polar orthorhombic (Pca21) HfO2 with Er on 6.25% of the cation sites and compensating vacancies on 1.56% of the O sites, clamped to the polar phase's (001) plane at -2% biaxial strain, in its own lowest orientation, one quasi-random Hf30Er2O63 cell / DFT (PBEsol) (remark: not checked against measurements) / film energy relative to the polar orthorhombic phase (Pca2_1) film -23.8 meV per formula unit
monoclinic HfO2 (space group P21/c), S on O's site next to Ta on Hf's site, in its lowest form at each charge / DD-r2SCAN (remark: not checked against measurements) / trace of the relaxation volume tensor for q = -1, E_F at the VBM 4.9 Å^3 / relaxation volume (charge state -1, electron reservoir at the CBM) 3.7 Å^3
w-CuBr with a 180° domain wall on (10-10), zigzag polarity inversion boundary (IDB*) / RPA@r2SCAN on r2SCAN+rVV10 geometries (remark: not checked against measurements; the functionals may have ended in unlike forms of the wall; a lower form on the path isn't counted; in a short cell, with convergence untested) / domain-wall energy 90 mJ/m²
α-cristobalite SiO2(101) surface with 4.9 single silanol groups per nm², band of the antisymmetric C-H stretch of CH3 bonded to Al (8 modes per cell) at the reacting site after the step O-SiMe3* + Al2Me6 → O-Al2Me5* + SiMe4 (earlier: SiMe3(NMe2) binds at O-H and loses NMe2 as HNMe2), cell area 1.6 nm² / rev-vdW-DF2 (remark: such values missed their lab check in r2SCAN+rVV10; the product may have lower forms) / harmonic band position averaged over modes with intensities as weights 2988 cm⁻¹
amorphous In-Zn-O with In:Zn = 5:1, O atom (bonded to 2 In and 2 Zn; 3.88 Å from the defect) at interstitial H (charge -1; as a hydroxyl; nearest metals Zn at 2.5 Å, In at 2.6 Å, In at 2.6 Å, In at 2.7 Å and In at 3.1 Å) / LAK on r2SCAN geometries (remark: such values missed their lab check; a learned potential made the glass; it may ionize in a larger cell; metals trap two of the electrons, and in HSE06 such forms are almost never as stable as charge +1; includes a lasting rearrangement of the glass) / electric quadrupole coupling constant C_Q of the O-17 nucleus 3.41 MHz
gaseous MoCl3(OtBu), name: (tert-butoxo)trichloromolybdenum / binary-encounter-Bethe (BEB) theory on G0W0 levels//ωB97X-D3(BJ) (remark: not checked against measurements) / electron-impact total ionization cross section (TICS) at 70 eV 28.0 Å² / electron-impact total ionization cross section (TICS) at 100 eV 27.3 Å² / electron-impact total ionization cross section (TICS) at 200 eV 21.5 Å² / electron-impact total ionization cross section (TICS) at 500 eV 12.6 Å² / electron-impact total ionization cross section (TICS) at 1000 eV 7.62 Å²
isolated Al adatom at the A-type step (square microfacet) of Os(0001) / transition-state theory on RPBE with r2SCAN+rVV10's prefactor (remark: the same calculation in r2SCAN+rVV10 missed its lab check on barriers) / hopping rate per path along the step edge, at its foot, at 25 °C 0.53 s⁻¹ / hopping rate per path along the step edge, at its foot, at 100 °C 230 s⁻¹ / hopping rate per path along the step edge, at its foot, at 250 °C 230000 s⁻¹ / hopping rate per path along the step edge, at its foot, at 400 °C 1.1e+07 s⁻¹
HfO2/SiO2/Si(001), Si atom (bonded to 4 Si at 2.36 to 2.39 Å; 5.6 Å from the defect's centre; 1.8 Å into the Si from the Si/SiO2 interface at the channel's upper face) at interstitial H (charge -1; 1.4 Å into the amorphous SiO2 from the Si/SiO2 interface at the channel's upper face) in a stack / r2SCAN ΔSCF on HSE06 geometries (remark: atoms' shifts narrowly missed their lab check; one small model of the interface; the frozen core made Si's shifts 12% too large in test molecules) / silicon 2p core-electron binding energy relative to its average inside the Si with the defect absent -0.35 eV
third TS of H3PO4-promoted hydrolytic Si–N bond scission in aqueous Si(OH)3-NHSi(NH2)3 (a molecular model of silicon nitride), 3 further explicit waters, etchant at 1 mol/L, associative path; at this point: H transfer / B3LYP-D4/C-PCM / d(Si–N) for the bond to the leaving group 1.824 Å / magnitude of the unstable-mode frequency 760 cm⁻¹
uncoated TiC(100) substrate, ordered monolayer of the phosphonic acid C6H7O3P (R-PO(OH)2 → RPO3H* + ½ H2, R = phenyl), 4.29 molecules/nm², 2 per cell / rev-vdW-DF2 (remark: not checked against measurements) / monolayer formation energy per molecule from the uncoated substrate and the vapor (negative values favorable) -2.05 eV / reaction energy per unit area relative to the uncoated surface and gas-phase molecules (negative = favorable) -8.8 eV/nm² / Φ_bare 4.69 eV
the reaction CH3OH* → CH2OH* + H* on Rh(111) precovered with 1.9 (EtCp) per nm², 1.57 nm² cell / optB88-vdW//rev-vdW-DF2 (remark: not checked against measurements) / reaction energy with each species adsorbed separately 0.08 eV
reaction Me-amd* → CH3CNCH3* + CH3N* on Sc/Si-terminated ScSi(010) (axes c < a < b), Me-amd: N,N'-dimethylacetamidinate / harmonic transition-state theory on rev-vdW-DF2 (remark: this method missed its lab check on barriers; the surface itself rearranges; the barrier may be too low, as DFT didn't follow the whole path) / decadic logarithm of the forward rate coefficient in s⁻¹ at 200 °C -4.0 / decadic logarithm of the forward rate coefficient in s⁻¹ at 300 °C -1.2 / decadic logarithm of the forward rate coefficient in s⁻¹ at 400 °C 0.8 / log₁₀(k_−1/s⁻¹), reverse step, per site with θ = 1 for each reacting adsorbate, T = 300 °C 4.1
Si(100)(2×1) with H–Si–Si–H dimers after replacement of H by I to a coverage of 3.4 × 10¹⁴ atoms/cm², recoil ejection of SiI from the surface, COM kick to SiI along the outward normal, 3 Si-Si bonds to slab, group's Si at depth 2.27 Å from topmost atom, A_cell = 1.18 nm², T = 0 K / r2SCAN molecular dynamics (remark: not checked against measurements; it's so stretched that it may come apart) / outward E_kin of SiI after escape (estimate for 34.89 eV recoil) 24.77 eV
4H-CSi, C_Si–Al_Si pair, 4H polytype, charge 0, spin 1/2, on the quasi-cubic site of Si and the quasi-cubic site of Si, about C1 symmetry, nucleus: C with 1 C at 1.68 Å and 3 Si at 1.93 to 1.94 Å, 2.6 Å from the atom with the most spin / PBEsol on HSE06 geometries / isotropic HFCC for ¹³C 16.6 MHz / anisotropic ¹³C HFC A_aniso (A∥ = A_iso + 2A_aniso) 4.65 MHz / integrated spin magnetization in the atom's Voronoi volume 0.042 electrons
zinc-blende GaP (space group F-43m), Cd on Ga's site next to interstitial H, in its lowest form at each charge / DFT (r2SCAN) (remark: not checked against measurements) / lowest principal value of the force dipole tensor at defect charge q = 0 (positive when it dilates the crystal) 9.5 eV / middle principal value of the elastic dipole tensor P_ij at q = 0 (positive = expands the crystal) 9.5 eV / largest eigenvalue of the defect force-dipole tensor at charge 0 (positive when the defect expands the lattice) 10.1 eV
pristine bixbyite Y2O3(111) surface, reaction YCl3(en)* + 3 H* (on O) → Y vacancy holding 3 H + YCl3(en)(g) (en = ethylenediamine) at a top Y atom (originally bonded to 5 O), 1.94 nm² surface cell / RPBE//r2SCAN+rVV10 (remark: not checked against measurements; a state may be metastable) / etch product desorption energy 3.34 eV